Calculated properties

Zr3TaC (space group Pm-3m, no. 221), on the lattice of Ti3TaC / PBEsol / minimum optical phonon frequency ω_min at the Γ point (imaginary modes negative): 174.5 1/cm
B4P3N (space group Imm2) / GW (G0W0@HSE06) / calculated direct gap Eg,dir: 1.479 eV